First-principles data

DFT (PBEsol) predicts that CoAg3 (Pmm2) (-3% uniaxial strain along [100]) has a V/N of 15.1 Å³ per atom.
DFT (PBE) gives AuSbAsBr (P3m1) (at 2 GPa) a V/N of 24.0 Å³ per atom.
MACE-MPA-0+D3(BJ) (machine-learned potential) predicts that ordered Hf₀.₇₅Ti₀.₂₅S₂ (P-4m2, No. 115) has a V/N of 19.3 Å³ per atom.
PET-MAD-S 1.6 (machine-learned potential) gives HgCuPt₂ (Fm-3m, No. 225) a V/N of 15.8 Å³ per atom.